[one-shot HSE06 on r²SCAN+rVV10 orbitals and geometries] free-standing (-111) slab of monoclinic (P21/c) HfO2 with 6 cation layers, clean surfaces, 2 Al substituting for Hf and 1 O vacancy per 44 Å² cell, dopants in the surface cation layer (remark: not checked against measurements): ΔE_sol vs. corundum and monoclinic HfO2 = 0.815 eV per Al